Computed values

At the PET-OMAD-S (machine-learned potential) level, a Sc substitutional on Hf (3-fold site) in Hf$_5$Co$_2$Sb in Fmmm (1 in 20) shows a substitution energy E$_{sub}$ of -0.1 eV.
According to r2SCAN meta-GGA, a Co substitutional on Ga in Ti$_2$GaN MAX phase (1 in 8) has a substitution energy E$_{sub}$ of 1.7 eV.
At the r2SCAN meta-GGA level, a Pb substitutional on Ga (site 2 of 2) in Ag$_{12}$Ga$_3$Sn in P4/mmm (1 in 6) (remark: doubtful) shows a substitution energy E$_{sub}$ of 0.5 eV.
At the DFT (PBEsol) level, Ag substituting for Zn in CaAu2Zn2Ga2 in R-3m (1 in 8) shows a substitution energy E$_{sub}$ of 0.0 eV.
At the GAM level, a Ba substitutional on Sr (site 2 of 4) in ordered Sr$_{0.7}$Ca$_{0.3}$ in P$\bar{1}$ (1 in 21) (remark: doubtful: it includes the strain energy of another functional's geometry) shows a substitution energy E$_{sub}$ of 0.1 eV.
At the r2SCAN meta-GGA level, a La substitutional on Y in 3R-YCuO$_2$ (1 in 7) shows a substitution energy E$_{sub}$ of 0.6 eV.
At the r2SCAN+rVV10+SOC level, Pb on a lattice site in lonsdaleite Ge (1 in 48) (remark: doubtful: it includes the strain energy of another functional's geometry) shows a substitution energy E$_{sub}$ of 0.9 eV.
At the HSE06 hybrid DFT level, an As substitutional on Ge (6-fold site) in CuMn$_2$Ge$_2$ in P2/c (1 in 12) (remark: doubtful: it includes the strain energy of another functional's geometry) shows a substitution energy E$_{sub}$ of -0.2 eV.